LDA gives Al2SiTe (I-42d) (+2.25% shear strain between [001] and [100]) a calculated E_gap of 0.82 eV.
SCAN0 predicts that KLiZnTe2 (P3m1) has a calculated E_gap of 2.55 eV.